Relaxed structures from a DFT study of a Si vacancy near the interface of SiO2 on 4H-SiC(1-100)

They can include metastable forms and reference structures, such as a clean host or a free molecule. Learned potentials proposed many of the starting structures, and made any amorphous part.

A periodic cell (C160H8O138Si223, charge -2, net moment 2 μB), relaxed in HSE06:
529
Lattice="12.3112 10.0772 0 -12.3112 10.0772 0 -0.1149 0.7693 25.09" pbc="T T T"
Si -4.679 5.168 0.198
Si 4.533 5.28 0.187
C -4.539 7.073 0.206
C 7.772 7.071 0.212
C -7.696 7.195 0.166
C 4.616 7.194 0.164
H -9.268 10.029 0.187
H 3.046 10.027 0.178
Si -4.681 15.243 0.205
Si 4.535 15.359 0.188
Si 1.485 5.296 0.331
C 1.498 7.185 0.252
Si 1.486 15.373 0.332
C 1.498 17.263 0.254
Si -1.557 5.147 0.37
C -1.562 7.038 0.378
Si -1.556 15.223 0.374
C -1.562 17.115 0.382
Si 3.033 2.787 1.134
C -3.153 4.542 1.14
Si -9.246 7.763 1.146
Si -6.137 7.772 1.066
Si 3.065 7.764 1.144
Si 6.174 7.771 1.067
Si 6.105 12.769 1.149
Si 3.035 12.863 1.133
C -3.153 14.619 1.143
C -6.232 14.654 1.062
C 6.083 14.655 1.059
Si -3.119 2.697 1.242
Si -0.01 2.65 1.175
C -0.004 4.537 1.187
C 3.041 4.679 1.194
Si -3.09 7.758 1.212
Si -0.024 7.761 1.198
Si 9.221 7.756 1.215
C -9.26 9.631 1.21
C -0.069 9.639 1.203
C 3.053 9.632 1.202
C -6.137 9.655 1.17
C -3.113 9.654 1.191
C 6.179 9.654 1.168
C 9.2 9.652 1.196
Si -0.009 12.726 1.172
Si -6.209 12.769 1.151
Si -3.119 12.773 1.241
C -0.003 14.614 1.188
C 3.042 14.757 1.194
Si -0.024 17.838 1.2
C -0.069 19.716 1.21
C 1.536 2.088 2.039
Si -7.711 10.281 2.035
Si 4.603 10.281 2.028
C -7.755 12.18 2.01
C 1.537 12.165 2.034
C 4.56 12.18 2.006
C -1.562 2.081 2.082
Si -10.804 10.272 2.056
Si -4.641 10.268 2.1
Si -1.581 10.264 2.107
Si 1.509 10.272 2.05
Si 7.672 10.267 2.104
Si 10.73 10.264 2.112
C -4.673 12.164 2.074
C -1.561 12.159 2.078
C 7.64 12.163 2.076
Si -6.194 5.218 2.884
Si -3.125 5.213 2.928
Si 6.114 5.218 2.886
C -6.155 7.117 2.858
C 3.06 7.139 2.925
C 6.155 7.117 2.859
Si -3.126 15.289 2.93
C 3.06 17.216 2.927
Si -0.023 5.203 2.961
Si 3.05 5.253 2.96
C -3.098 7.109 2.955
C -0.02 7.102 2.95
Si -0.022 15.278 2.962
Si 3.052 15.329 2.96
C -3.098 17.185 2.959
C -0.02 17.179 2.953
Si -1.565 2.705 3.844
Si 1.519 2.709 3.824
C -4.662 4.595 3.805
C -1.579 4.592 3.821
C 1.517 4.597 3.846
C 4.59 4.601 3.809
Si -4.641 7.737 3.821
Si -1.558 7.734 3.848
Si 7.667 7.736 3.822
Si -7.7 7.753 3.792
Si 1.519 7.75 3.836
Si 4.609 7.755 3.793
C -10.806 9.635 3.828
C -7.71 9.642 3.809
C -4.641 9.624 3.846
C 1.508 9.637 3.817
C 4.607 9.642 3.796
Si -7.735 12.788 3.805
Si -4.654 12.784 3.837
Si -1.563 12.78 3.843
Si 1.52 12.783 3.823
Si 4.576 12.787 3.803
Si 7.656 12.784 3.837
C -4.664 14.672 3.806
C -1.579 14.669 3.821
C 1.518 14.675 3.846
C 4.593 14.679 3.808
Si -1.559 17.809 3.848
Si 1.519 17.824 3.835
C -1.57 9.622 3.852
C 7.674 9.624 3.852
C 10.742 9.621 3.861
Si -0.026 0.185 4.729
C -0.025 2.082 4.71
Si -9.258 10.262 4.705
Si -6.181 10.264 4.715
Si -3.105 10.259 4.733
Si -0.023 10.26 4.726
Si 3.059 10.26 4.696
Si 6.127 10.264 4.714
Si 9.207 10.259 4.74
C -9.262 12.157 4.699
C -6.195 12.158 4.691
C -3.108 12.158 4.713
C -0.024 12.16 4.706
C 3.052 12.159 4.693
C 6.117 12.158 4.69
C 9.204 12.156 4.717
Si -4.649 5.227 5.592
Si -1.571 5.229 5.604
Si 1.508 5.231 5.624
Si 4.588 5.23 5.59
C -7.708 7.125 5.573
C -4.64 7.118 5.59
C -1.562 7.115 5.611
C 1.513 7.122 5.61
C 4.599 7.124 5.572
C 7.668 7.118 5.592
Si -4.652 15.304 5.592
Si -1.572 15.301 5.604
Si 1.509 15.302 5.624
Si 4.592 15.304 5.588
C -1.563 17.193 5.613
C 1.515 17.198 5.611
C 3.057 9.635 6.447
Si -0.034 2.71 6.486
C -3.105 4.592 6.479
C -0.041 4.595 6.496
C 3.054 4.593 6.492
Si -6.172 7.746 6.477
Si -3.098 7.748 6.499
Si -0.029 7.75 6.515
Si 6.13 7.747 6.478
Si 3.057 7.751 6.495
C -9.262 9.631 6.477
C -6.176 9.633 6.48
C -3.1 9.634 6.484
C -0.026 9.632 6.479
C 6.133 9.633 6.479
C 9.215 9.633 6.503
Si -9.267 12.784 6.472
Si -6.183 12.781 6.463
Si -3.097 12.78 6.493
Si -0.029 12.78 6.488
Si 3.041 12.778 6.472
Si 6.122 12.78 6.463
Si 9.209 12.783 6.493
C -6.191 14.669 6.464
C -3.108 14.673 6.479
C -0.041 14.674 6.495
C 3.058 14.674 6.491
C 6.123 14.669 6.463
Si -3.105 17.822 6.493
Si -0.029 17.817 6.508
Si 3.063 17.819 6.485
C -0.029 19.707 6.497
C -7.722 12.154 7.321
C -4.645 12.158 7.349
C 1.502 12.157 7.341
C 4.589 12.154 7.321
C 7.665 12.157 7.348
C -1.56 2.087 7.391
C 1.498 2.078 7.351
Si -10.803 10.262 7.374
Si -7.718 10.26 7.354
Si -4.628 10.262 7.376
Si -1.543 10.268 7.391
Si 1.508 10.252 7.392
Si 4.578 10.254 7.358
Si 7.669 10.263 7.371
Si 10.752 10.266 7.396
C -1.561 12.167 7.383
C -6.164 7.117 8.241
C 6.139 7.118 8.243
Si -6.194 15.305 8.235
Si 6.123 15.302 8.235
Si -3.102 5.228 8.262
Si -0.049 5.235 8.283
Si 3.051 5.229 8.282
C -3.102 7.109 8.264
C -0.039 7.114 8.284
C 3.058 7.105 8.269
Si -3.107 15.309 8.261
Si -0.05 15.296 8.285
Si 3.056 15.3 8.281
C -3.106 17.202 8.263
C -0.039 17.194 8.285
C 3.065 17.197 8.265
Si 1.486 2.702 9.121
C -4.655 4.592 9.091
C 1.488 4.586 9.143
Si -7.685 7.732 9.138
Si 4.606 7.741 9.14
Si 7.668 7.751 9.146
C -10.81 9.625 9.148
C -7.717 9.616 9.115
C -4.634 9.638 9.145
C -1.697 9.579 9.072
C 1.582 9.602 9.062
C 4.6 9.621 9.121
C 7.684 9.636 9.138
Si 1.489 12.749 9.118
Si -7.718 12.783 9.075
Si -4.644 12.783 9.121
Si 4.586 12.775 9.078
Si 7.66 12.784 9.119
C -4.66 14.673 9.089
C 1.498 14.671 9.136
Si 1.514 17.815 9.15
Si -1.56 2.717 9.181
C -1.584 4.604 9.207
C 4.606 4.591 9.162
Si -4.627 7.754 9.15
Si -1.565 7.753 9.196
Si 1.492 7.796 9.165
C 10.757 9.634 9.169
Si -1.563 12.78 9.179
C -1.596 14.693 9.2
C 4.61 14.671 9.16
Si -1.584 17.821 9.18
C -9.261 12.12 9.899
C -6.204 12.146 9.947
C 3.055 12.123 9.902
C 6.109 12.147 9.949
Si -9.252 10.225 9.999
Si 3.002 10.216 9.993
Si -6.181 10.263 9.986
Si 6.121 10.262 9.982
Si 9.216 10.274 10.038
C -3.12 12.162 10.017
C 9.196 12.156 10.01
C -0.015 2.088 10.091
Si -3.069 10.281 10.064
C -0.019 12.387 10.1
Si -0.024 20.343 10.074
Si -4.661 5.239 10.836
Si -4.667 15.312 10.835
Si 1.471 5.255 10.909
C -7.644 7.112 10.92
C -4.629 7.137 10.932
C 1.497 7.136 10.94
C 4.654 7.116 10.927
C 7.674 7.135 10.928
Si 1.475 15.302 10.91
C 1.515 17.2 10.925
Si 4.639 5.226 10.972
Si -1.592 5.272 11.017
C -1.598 7.157 10.997
Si -1.595 15.327 11.014
Si 4.644 15.294 10.971
C -1.606 17.227 10.985
Si -9.28 12.779 11.592
Si 3.018 12.764 11.598
C 3.026 4.585 11.727
C 6.134 9.681 11.746
Si 6.058 12.749 11.701
Si -6.244 12.754 11.697
C 3.031 14.663 11.732
C -3.192 4.564 11.773
Si 3.083 7.71 11.767
Si -6.132 7.806 11.822
Si 6.162 7.81 11.816
C -9.238 9.564 11.779
C 3.056 9.572 11.786
C -6.177 9.679 11.75
C -3.09 9.707 11.847
C 9.219 9.696 11.828
Si -3.095 12.76 11.791
Si 9.206 12.765 11.779
C -6.11 14.628 11.842
C -3.199 14.643 11.774
C 6.206 14.625 11.841
Si -0.035 17.834 11.799
Si 3.11 17.768 11.76
Si -0.015 2.743 11.9
C -0.048 4.621 11.904
Si -3.125 7.837 11.867
Si -0.044 7.827 11.865
Si -0.021 12.807 11.926
C -0.05 14.734 11.933
Si -3.143 17.896 11.859
C -0.022 19.699 11.873
C -0.034 9.573 12.175
C 1.612 2.042 12.634
Si -7.72 10.279 12.631
Si 4.568 10.274 12.629
C 1.609 12.133 12.648
C -7.801 12.169 12.57
C -4.714 12.203 12.624
C 4.509 12.17 12.58
C 7.6 12.199 12.62
C -1.578 2.082 12.696
Si -10.741 10.218 12.669
Si 1.529 10.216 12.714
Si -4.658 10.334 12.659
Si 7.638 10.334 12.652
C -1.587 12.18 12.723
Si -1.525 10.294 12.841
Si 10.759 10.291 12.778
O -3.62 4.941 13.127
O -3.626 15.025 13.129
O 3.268 6.918 13.22
O 3.284 17.001 13.214
O -0.131 7.013 13.313
O -0.086 17.19 13.306
Si 2.974 5.332 13.428
O 6.383 7.507 13.447
Si 2.983 15.409 13.432
O -5.929 7.502 13.452
O -3.346 7.572 13.499
Si -5.165 14.525 13.499
Si 7.151 14.521 13.496
O -3.342 17.648 13.494
Si 0.07 5.45 13.597
Si 0.08 15.592 13.605
H -1.638 2.48 13.717
H -1.661 12.597 13.735
O 2.119 2.508 13.919
O 2.11 12.661 13.916
O -5.009 12.917 13.863
O 7.315 12.912 13.861
H -7.692 9.832 14.038
H 4.664 9.827 14.032
Si -8.555 12.856 14.097
Si 3.747 12.86 14.105
O 1.556 5.207 14.178
O -10.582 9.713 14.204
O -4.74 9.731 14.177
O 7.612 9.731 14.171
O 1.562 15.354 14.188
O 3.992 4.4 14.305
Si -4.655 8.109 14.318
Si 7.652 8.105 14.312
O 1.949 9.859 14.277
O 3.998 14.487 14.316
O 10.828 9.842 14.361
O -1.695 9.981 14.481
O -0.92 4.985 14.794
O -5.677 5.114 14.839
O -5.683 15.201 14.841
O -0.915 15.182 14.816
O -8.128 12.165 15.471
O 4.167 12.167 15.482
Si 1.768 19.078 15.645
Si 1.786 9.071 15.654
O 2.798 17.821 15.74
O 2.772 7.767 15.764
O -4.639 7.834 15.918
O 7.653 7.832 15.911
O 0.235 8.631 15.854
Si -1.162 9.465 15.905
Si -1.121 19.487 15.881
O 0.244 18.606 15.951
Si -0.985 4.646 16.364
O -1.268 13.162 16.449
Si -0.968 14.751 16.367
Si 6.105 15.232 16.356
Si -6.217 15.251 16.357
O -1.316 3.066 16.492
O -7.228 6.413 16.455
O 5.065 6.423 16.452
O -2.349 18.744 16.592
O -2.315 8.637 16.667
O -10.019 10.097 16.733
Si -8.316 7.529 16.821
Si 3.977 7.545 16.827
O 2.265 10.086 16.845
O 11.512 10.673 16.821
O -0.828 10.675 16.92
Si -8.118 12.921 16.897
Si 4.19 12.916 16.908
O -6.839 13.877 16.942
O 5.477 13.865 16.944
O 2.944 3.847 17.106
O 0.433 4.901 17.147
O -2.19 5.432 17.082
O -7.678 9.027 17.081
O 4.63 9.035 17.099
O 2.954 13.935 17.123
O -2.19 15.497 17.1
O -4.889 5.248 17.238
Si -3.789 8.341 17.237
Si 8.509 8.348 17.22
O 0.447 15.003 17.156
O -4.9 15.348 17.242
Si -0.616 2.012 17.49
Si -0.616 12.12 17.499
O 0.932 2.405 17.724
Si -8.711 10.153 17.697
Si 3.606 10.155 17.747
O 0.935 12.501 17.742
Si 1.522 3.91 17.842
O -8.121 11.649 17.909
O 4.197 11.656 17.932
Si 1.529 14.001 17.854
Si -3.521 5.518 17.994
O -4.523 9.624 17.973
O 7.795 9.634 17.963
Si -3.528 15.601 17.998
O 3.265 7.122 18.228
O 3.267 17.192 18.215
O -3.655 7.119 18.336
O -3.638 17.212 18.319
O -1.265 2.123 18.957
O -1.281 12.299 18.956
O -3.44 4.355 19.142
O -9.11 9.609 19.173
O 3.262 9.61 19.238
O -3.463 14.447 19.155
O 1.795 4.317 19.382
O 1.798 14.411 19.393
Si -8.97 8.034 19.547
Si -4.295 10.204 19.501
Si 8.015 10.202 19.499
Si 3.357 8.023 19.568
O -2.724 9.807 19.647
O 9.585 9.797 19.649
O -4.432 11.865 19.788
O 7.882 11.862 19.786
O 4.826 7.736 20.168
O -7.498 7.788 20.154
Si -3.772 13.332 20.321
Si 8.546 13.33 20.313
O -0.6 8.193 20.367
O -0.608 18.263 20.365
O 2.094 7.635 20.472
O -5.302 9.321 20.477
O 7.004 9.315 20.465
O 2.087 17.719 20.459
Si -1.038 2.172 20.555
Si -1.044 12.277 20.553
Si -1.633 9.399 20.759
Si -1.643 19.464 20.769
Si 1.201 4.351 20.881
Si 1.203 14.435 20.891
O 0.181 3.106 21.041
O -2.42 2.804 21.1
O 0.405 5.761 21.054
Si 0.627 7.368 21.076
Si -6.207 8.078 21.074
Si 6.111 8.069 21.078
O 11.519 10.735 21.084
O -0.784 10.755 21.05
O -2.429 12.889 21.115
O 0.179 13.197 21.059
O 0.406 15.844 21.067
Si 0.624 17.449 21.076
O -5.389 6.685 21.255
O 6.946 6.688 21.266
O -4.547 14.263 21.444
O 7.776 14.271 21.43
O 2.429 4.157 21.955
O -2.617 8.981 21.963
O 9.678 8.963 21.963
O 2.436 14.239 21.958
Si -4.515 5.655 22.168
Si -4.512 15.723 22.181
O -3.078 6.437 22.35
O -3.069 16.494 22.371
O -6.828 8.356 22.533
O 5.489 8.361 22.533
O 0.641 7.903 22.586
O 0.64 17.993 22.583
Si -2.932 7.895 23.081
O -9.37 8.985 23.141
O 2.942 8.985 23.14
Si -2.933 17.958 23.089
Si 2.74 4.517 23.505
Si 2.745 14.597 23.507
Si -7.832 8.938 23.632
Si 4.48 8.939 23.631
O -4.99 5.473 23.72
Si 1.413 8.799 23.665
O -11.541 10.31 23.708
O 0.765 10.305 23.699
O -4.996 15.546 23.729
Si 1.413 18.879 23.668
O 4.091 5.425 23.765
O -7.335 10.499 23.752
O 4.979 10.5 23.753
O 4.094 15.505 23.766
O 1.458 5.427 23.921
O -4.305 8.238 23.921
O 8.007 8.231 23.926
O 10.499 10.947 23.915
O -4.659 10.982 23.878
O -1.815 10.951 23.91
O 7.657 10.978 23.877
O 1.461 15.508 23.922
H -1.622 5.503 24.048
O -1.66 8.112 24.063
H -1.618 15.58 24.052
O -1.659 18.189 24.066
Si -0.326 1.039 24.589
O 2.859 3.27 24.575
Si -0.327 11.116 24.583
Si -6.133 11.198 24.573
Si 6.184 11.196 24.572
Si -3.237 11.287 24.622
Si 9.076 11.285 24.625
O 2.863 13.349 24.574
O -0.09 2.656 24.785
O -0.089 12.733 24.78
O -6.348 12.805 24.761
O 5.971 12.804 24.759
O -3.227 12.907 24.829
O 9.088 12.904 24.831
